According to DFT-r2SCAN, K2EuO3 (C2/c) has an other spins edge below the valence band top of 0.81 eV and an other spins edge above the conduction band bottom of 4.28 eV. At the r2SCAN+U level, Sr2DyCu2GaO7 (Ima2) shows an electrons per atom (filled shells, Dy 5d) of 1.2, a band centre from the valence band top (filled shells, Dy 5d) of -3.46 eV, an electrons per atom (filled shells, Cu 3d) of 9.2, a band centre from the valence band top (filled shells, Cu 3d) of -3.76 eV, an electrons per atom (filled shells, Ga 4s) of 0.5 and a band centre from the valence band top (filled shells, Ga 4s) of -5.63 eV. According to DFT-r2SCAN, Y3Cu2Zn (P-3m1) has a wavelength (dip in reflectance) of 430 nm and a reflectance (dip in reflectance) of 35 %. At the DFT-r2SCAN level, ZrNiAuAl (P-6m2) shows a plasma frequency of 3.01 eV, a rms Fermi velocity of 3.22 ×10⁵ m/s, a resistivity times mean free path of 20.0 ×10⁻¹⁶ Ω m², a lowest plasma frequency of 1.83 eV, a highest plasma frequency of 3.45 eV and a resistivity times mean free path along best axis of 16.1 ×10⁻¹⁶ Ω m². At the DFT-r2SCAN level, Ni2CuZn8 (C2/m) shows an energy of formation of -0.1 eV/atom. At the r2SCAN+rVV10 level, C8H7BF3K (Pca21) shows a hole density of states mass of 11 m_e, an effective density of valence states at 300 K of 8.7e+20 per cm³ and a distance to the next valence band of 0.00 eV. According to DFT-r2SCAN, Zr4AgAuC2 (Amm2) has an electrons per atom (filled shells, C 2p) of 3.3 and a band centre from the Fermi level (filled shells, C 2p) of -3.08 eV. According to DFT-HSE06, Na2MoO2F4 (P21/c) has a theoretical band gap of 5.3 eV. According to DFT-r2SCAN, Nb5Ru10AlB4 (P4/m) has an electrons per atom (filled shells, Nb 4d) of 3.9, a band centre from the Fermi level (filled shells, Nb 4d) of -2.93 eV, an electrons per atom (filled shells, Ru 4d) of 7.2, a band centre from the Fermi level (filled shells, Ru 4d) of -3.04 eV, an electrons per atom (filled shells, Al 3p) of 2.2 and a band centre from the Fermi level (filled shells, Al 3p) of -3.43 eV. At the DFT-r2SCAN level, Rb3Na4Au4 (Immm) shows a field gradient Vzz (Na) of 0.20 ×10²¹ V/m², a field gradient's asymmetry (Na) of 0.70, a quadrupole coupling size (Na) of 0.497 MHz and a highest NQR line (Na) of 0.268 MHz. According to DFT-r2SCAN, Li4Mg2HgTl (P-4m2) has a field gradient Vzz (Mg) of 0.08 ×10²¹ V/m², a field gradient's asymmetry (Mg) of 0.96, a quadrupole coupling size (Mg) of 0.404 MHz and a highest NQR line (Mg) of 0.108 MHz. According to r2SCAN+rVV10, GaHf2Te4 (C2/m) has an electrons per atom (filled shells, Ga 4s) of 1.9, a band centre from the Fermi level (filled shells, Ga 4s) of -4.69 eV, an electrons per atom (filled shells, Ga 4p) of 1.3, an electrons per atom (filled shells, Hf 5d) of 2.9, an electrons per atom (filled shells, Te 5s) of 1.7 and a band centre from the Fermi level (filled shells, Te 5s) of -11.81 eV. At the r2SCAN+rVV10 level, RbPb2PuCl8 (Pmmm) shows a magnetisation of 0.17 T. According to DFT-r2SCAN, SrMoO3(HAsO4)·H2O (C2/c) has a volume of 12 Å³/atom. According to DFT-r2SCAN, AgCu2GeSe4 (I-42m) has a reflectance (450 nm) of 22 %, a reflectance (550 nm) of 22 %, a reflectance (633 nm) of 25 % and a reflectance (650 nm) of 25 %. At the DFT-HSE06 level, TiS2Cl2 (C2/m) shows a theoretical least direct gap of 1.97 eV and a theoretical band gap with spin-orbit coupling of 1.94 eV. At the DFT-r2SCAN level, Ca2Au3Ga2 (C2/m) shows an electrons per atom (filled shells, Au 5d) of 9.7, a band centre from the Fermi level (filled shells, Au 5d) of -4.95 eV, an electrons per atom (filled shells, Ga 4s) of 1.5, a band centre from the Fermi level (filled shells, Ga 4s) of -6.34 eV, an electrons per atom (filled shells, Ga 4p) of 2.8 and a band centre from the Fermi level (filled shells, Ga 4p) of -2.86 eV. According to r2SCAN+rVV10 shifted to the HSE06 gap, La2SbN (Pnma) has a theoretical onset above band gap of 0.01 eV, an onset of direct absorption at 10 per μm of 1.85 eV, a direct absorption at 589 nm of 18 per μm and an efficiency of an ideal solar cell 0.5 μm thick by direct absorption of 17.4 %. At the DFT-r2SCAN level, NaAgCdF4 (Imma) shows an electrons per atom (filled shells, Ag 4d) of 9.9, a band centre from the valence band top (filled shells, Ag 4d) of -0.59 eV, an electrons per atom (filled shells, Cd 4d) of 9.9, a band centre from the valence band top (filled shells, Cd 4d) of -6.40 eV, an electrons per atom (filled shells, F 2p) of 5.8 and a band centre from the valence band top (filled shells, F 2p) of -3.24 eV. At the DFT-r2SCAN level, PtAu3 (P-6m2) (remark: metallic, and in good metals electrons carry most of the heat) shows an electronic thermal conductivity by Wiedemann Franz at 300 K of 160 W/(m K), a bulk over shear modulus of 5.03, a longitudinal sound speed of 3.42 km/s, a transverse sound speed of 1.35 km/s, a mean sound speed of 1.53 km/s, a Debye temperature of 178 K and a minimum lattice thermal conductivity of 0.52 W/(m K). At the DFT-r2SCAN level, Nb4MoMn (P4/mmm) shows a unscreened plasma energy of free electrons of 6.27 eV, a least unscreened plasma energy over polarisations of 4.67 eV, a lowest plasmon of 11.31 eV, a plasmonic quality −ε1/ε2 at 633 nm of 0.07, a sunlight absorbed by an opaque piece of 34 % and a daylight through a 10 nm film of 13 %. According to DFT-HSE06, C9H16ClCuNO8 (P-1) has a theoretical band gap of 4.2 eV. According to r2SCAN+rVV10, NaAgS5 (P2/c) has a mean Bader charge (Na) of 0.86 e, a mean Bader charge (Ag) of 0.41 e and a mean Bader charge (S) of -0.25 e. According to r2SCAN+U, CuNi2AsO6 (P1) has a net moment of 0.0 μB/atom. According to r2SCAN+rVV10, Rb2MnZrS4 (Fddd) has a band centre from the valence band top (filled shells, S 3p) of -2.04 eV. According to DFT-HSE06, Cs2V4O9 (P42/m) has a theoretical least direct gap of 3.80 eV. According to DFT-r2SCAN, Mg6PtGa2 (P-62m) has a theoretical band gap of 0.0 eV. At the r2SCAN+U level, Ni2CoSbO6 (P1) shows a mean Bader basin volume (Ni) of 8.8 Å³, a mean Bader basin volume (Co) of 7.9 Å³, a mean Bader basin volume (Sb) of 9.1 Å³ and a mean Bader basin volume (O) of 11.5 Å³. According to DFT-r2SCAN, MnRh3Al2 (P-3m1) (remark: metallic, and in good metals electrons carry most of the heat) has a bulk over shear modulus of 1.83, a longitudinal sound speed of 6.38 km/s, a transverse sound speed of 3.59 km/s, a mean sound speed of 3.99 km/s, a Debye temperature of 500 K and a minimum lattice thermal conductivity of 1.3 W/(m K). According to DFT-r2SCAN, MnPdPtAl (F-43m) (remark: metallic, and in good metals electrons carry most of the heat) has a bulk over shear modulus of 5.40, a longitudinal sound speed of 4.45 km/s, a transverse sound speed of 1.72 km/s, a mean sound speed of 1.94 km/s, a Debye temperature of 237 K and a minimum lattice thermal conductivity of 0.73 W/(m K). At the r2SCAN+U level, BaCoF6 (C2/m) shows a density of 4.75 g/cm³. According to DFT-r2SCAN, Fe3NiPd12 (P4/mmm) has a field gradient Vzz (Ni) of 6.40 ×10²¹ V/m², a field gradient's asymmetry (Ni) of 0.00, a quadrupole coupling size (Ni) of 25.1 MHz and a highest NQR line (Ni) of 12.5 MHz.